| compound | space group | theory | remark | formation energy from the elements [eV atom⁻¹] | lab value |
|---|---|---|---|---|---|
| hexagonal AgGa2Mg6 | P-62m | optB88-vdW | doubtful: it includes the strain energy of another functional's geometry | -0.17 | - |
| AuCu4Sn | F-43m | MS1 | - | -0.02 | - |
| orthorhombic GeMg2N4Pb | Pmn21 | r2SCAN | doubtful: two programs disagree under PBEsol | -0.37 | - |
| tetragonal AgKLiTe4V | I-4 | SCAN+rVV10 | - | -0.48 | - |
| SnPbS2 | R-3m | RPA@r²SCAN | - | -0.59 | - |
| TaN | P-62m | RPA@r²SCAN | - | -1.25 | TaN (hexagonal): formation enthalpy = -251 kJ/mol (298 K) |
| cubic Pt6SbZn | Fm-3m | HSE06 | - | -0.42 | - |
| Li3N | Pm-3m | RPA@r²SCAN | - | -0.44 | Li3N (P6/mmm): formation enthalpy = -164.6 kJ/mol (298 K) |
| tetragonal AgNiTi2 | P4mm | HSE06 | - | -0.14 | - |
| In2Si | I4/mcm | rev-vdW-DF2 | - | 0.25 | - |
| tetragonal Al2CuZr2 | P4/mbm | PET-OMat-S (machine-learned potential) | - | -0.37 | - |
| Ti5Nb | P6/mmm | PET-OMat-S (machine-learned potential) | - | 0.04 | - |
| CaZrP2O8 | P-3m1 | SevenNet-0 (machine-learned potential) | - | -2.78 | - |
| Ga5N3Sb2 | R3m | PBEsol | - | -0.20 | - |
| tetragonal PtTi4Zn | P4/mmm | PET-OMat-S (machine-learned potential) | - | -0.43 | - |
| monoclinic CaSe3 | Pc | PET-OMAD-S (machine-learned potential) | - | -0.93 | - |
| orthorhombic CsHg2InSe4 | I222 | vdW-DF3-opt2 | - | -0.54 | - |
| cubic Ba2NbO6Rh | Fm-3m | WC | doubtful: it includes the strain energy of another functional's geometry | -2.49 | - |
| orthorhombic NO2SrV | Ima2 | LDA | doubtful: it includes the strain energy of another functional's geometry | -2.47 | - |
| monoclinic AsS2Sb3Se4 | Cm | r²SCAN+D3(BJ) | - | -0.25 | - |
| CaCoPH | R-3m | SevenNet-l3i5 (machine-learned potential) | - | -0.66 | - |
| orthorhombic AgPdSc | Cmcm | PET-MAD-S 1.6 (machine-learned potential) | - | -0.62 | - |
| tetragonal InIr2SiSr2 | P4mm | rev-vdW-DF2 | - | -0.45 | - |
| orthorhombic Ag2NbTa2W | Cmmm | MACE-MPA-0 (machine-learned potential) | - | 0.34 | - |
| Y2ScAl6 | P6/mmm | LDA | doubtful: it includes the strain energy of another functional's geometry | -0.50 | - |
| orthorhombic As2BiLa3 | Immm | rev-vdW-DF2 | - | -1.38 | - |
| orthorhombic Bi4O4Se3 | Amm2 | optB86b-vdW | doubtful: it includes the strain energy of another functional's geometry | -1.00 | - |
| trigonal AlAs2In5N4 | P3m1 | r2SCAN | - | -0.14 | - |
| triclinic CuO6V2 | P-1 | optB86b-vdW | doubtful: it includes the strain energy of another functional's geometry | -2.08 | - |
| rhombohedral Cd5SSe2Te2 | R3m | HSE06 | - | -0.50 | - |
| Ti2InGa | P4/mmm | HSE06 | doubtful: it includes the strain energy of another functional's geometry | -0.38 | - |
| cubic RuTaW2 | F-43m | r²SCAN+rVV10 | - | -0.05 | - |